| Crystal | Space group | Case | Method | Remark | Result |
|---|---|---|---|---|---|
| LiGd2RuO6 | P21/c | (10-2) surface | r²SCAN | - | ionization energy 5.01 eV |
| monoclinic Zr6C2N | C2/m, No. 12 | - | r²SCAN | - | energy of formation -0.92 eV/atom |
| trigonal LaGeBO5 | P3_1, No. 144 | - | r²SCAN | without LO-TO splitting | top optical phonon 1100 cm-1 |
| calcite-type InBO3 | R-3c, No. 167 | - | r²SCAN+rVV10 | - | electrons' distance to the next band at their edge 3.53 eV; holes' least distance to the next band, among the states near their edge 0.20 eV; hole mass in the lightest direction 1.36 mₑ; hole mass in the heaviest direction 3.92 mₑ; distance from the holes' edge to the other spin's 0.00 eV; holes' distance to the next band at their edge 0.56 eV |
| delafossite CuInO2 | - | - | HSE06 with spin-orbit coupling | - | density-of-states mass of the n side's electrons 0.47 mₑ; computed excess of its least direct gap over that gap 0.92 eV |
| orthorhombic PrMgGa3 | Cmcm, No. 63 | - | the free ion's multiplets | - | free f ion's effective moment at 300 K 3.6 μB |
| tetragonal AgHg2InTe4 | I-42m, No. 121 | - | Boltzmann equation in r²SCAN+rVV10 | - | share of the lattice thermal conductivity that is tunnelling between modes at 300 K by the Boltzmann equation in r2SCAN 11.85 %; mean width of the phonons, as a share of their frequency, at 300 K by the Boltzmann equation in r2SCAN 5.67 % |
| triclinic Na4NiO4 | P-1, No. 2 | - | r²SCAN+U | - | largest atomic moment 1.24 μB; magnetisation 0.00 T; lead of parallel spins over the best other order -7 meV per magnetic atom |
| cubic AgAuCd2 | Fm-3m, No. 225 | - | G0W0 from r²SCAN | - | lifetime of electrons at 2 eV by G0W0 29.0 fs; inelastic mean free path of electrons at 2 eV by G0W0 35.6 nm; inelastic mean free path of electrons at 5 eV by G0W0 5.9 nm; lifetime of holes at 2 eV by G0W0 14.0 fs; inelastic mean free path of holes at 2 eV by G0W0 16.5 nm |
| cubic CuIn5S8 | F-43m, No. 216 | - | HSEsol | - | volume 21.4 Å³/atom |
| triclinic Ag3Mo3O9(AsO4) | P-1, No. 2 | - | HSE | - | energy of formation -1.40 eV/atom |
| monoclinic Sc3GeS2 | C2/m, No. 12 | - | r²SCAN | - | volume 18.9 Å³/atom |
| tetragonal Y4ThN5 | I4/m, No. 87 | - | isotropic Eliashberg theory in r²SCAN | - | superconducting temperature by isotropic Eliashberg theory in r2SCAN 0.0 K |
| TbTi2Ga4 | I4/mmm | gap: HSE06, wavelength: 365, period: 100, width: 30, height: 150 | Meep, on PBEsol | - | wire-grid extinction ratio at 365 nm 31.4 dB; wire-grid transmittance at 365 nm 65 % |
| tetragonal La4Ge2As | I-42d, No. 122 | - | r²SCAN | - | computed band gap 0.00 eV |
| monoclinic Cu2GeTeS2 | Cc, No. 9 | (11-2) facet | r²SCAN+rVV10 | - | surface energy 0.48 J/m2 |
| chalcopyrite CuGaTe2 | I-42d, No. 122 | - | r²SCANh | - | volume 27.2 Å³/atom |
| cubic MgSn3 | Pm-3m, No. 221 | - | GGA-PBEsol | - | bulk modulus 52 GPa |
| orthorhombic PbB2Se4 | Pmna, No. 53 | - | a calculation of effective masses (r²SCAN on HSE06's structure, without spin-orbit coupling) | - | distance from the electrons' edge to the other spin's 0.00 eV; electrons' distance to the next band at their edge 1.20 eV; holes' least distance to the next band, among the states near their edge 0.00 eV; hole mass in the lightest direction 0.48 mₑ; distance from the holes' edge to the other spin's 0.00 eV; holes' distance to the next band at their edge 0.00 eV |
| 2H-LiNbSe2 | P63/mmc | carriers: holes | HSE06 with spin-orbit coupling where it matters, at 300 K | - | density-of-states mass of the holes in HSE06 0.61 mₑ |
| tetragonal Ag2MgGeSe4 | I-4, No. 82 | - | r²SCAN+rVV10 | - | volume 25.4 Å³/atom |
| cubic Cd6PtO8 | Fm-3m, No. 225 | temperature: 300 | HSE | - | lattice thermal conductivity along c at 300 K by the Boltzmann equation in HSE06 4.70 W/(m K) |
| Nb5N4 | I4/m | - | r²SCAN with the coupling to phonons | - | Sommerfeld coefficient γ in r2SCAN, with any correction for spin-orbit coupling 26.20 mJ/(mol K²) |
| trigonal BaAs2O6 | P-31m, No. 162 | - | HSE | - | computed band gap 5.46 eV |